Pt₅S₅Se₄Te (space group P3m1), neutral antisite platinum on the selenium sublattice (Pt_Se) (site 3 of 4), pure-element reservoirs, 45-atom supercell
functional: HSE06+D3(BJ)
remark: doubtful: it includes the strain energy of another functional's geometry
formation energy: 1.15 eV

ZnIn2Se4 (space group P-42m), neutral Se vacancy, 28-atom cell, from the pure elements
functional: HSE06
remark: doubtful: it includes the strain energy of another functional's geometry
formation energy: 2.26 eV